First-principles data

According to DFT (r2SCAN), In2Mo3O12 (Pbcn) has a cell volume per atom of 18.5 Å³/atom.
According to DFT (r2SCAN), rhombohedral Sc3TiC2 (R-3m, No. 166) has a cell volume per atom of 16.5 Å³/atom.